Computed values

According to r2SCAN+rVV10, the etch step (*O)2SiF2 + HF(g) → (*O)SiF3 + *OH (HF breaking the Si-O back bond; once the site has reacted with 1 HF) on a-SiO₂ (1.4 free OH nm⁻²) (Si site with initial bond lengths Si-F 1.58, 1.58 Å and Si-O 1.59, 1.60 Å, breaking the 1.60 Å bond, 1.45 nm² cell) (remark: this method missed its lab check on barriers; one patch of a glass that a learned potential made; one site of one small amorphous model; the surface is metastable, as it has a lower form) has a ΔE‡ relative to the adsorbed reactants of 0.97 eV, a saddle-point energy relative to the separated-reactant asymptote of 0.44 eV and a backward barrier of 0.86 eV. According to HSE06-D3(BJ)//r2SCAN+rVV10, the reaction GeH4 → GeH3* + H* (opening one of the surface's Si-Si bonds) on H-terminated Si(100)-(2×1), one H per surface dimer atom (supercell area of 1.18 nm²) (remark: r2SCAN+rVV10 missed its lab check on barriers) has a transition-state energy relative to the adsorbed state of 2.30 eV and a ΔE‡ relative to the separated reactants of 2.01 eV.